Computed values

NbWSSe3 (space group P3m1, No. 156), neutral niobium-on-tungsten antisite defect, 24-atom cell by GFN1-xTB (tight binding) (remark: doubtful: it relaxed to a cell whose proportions differ from the given one's by over 8%) → average DOS within approximately ±0.4 eV of the Fermi level 0.708 states/eV per atom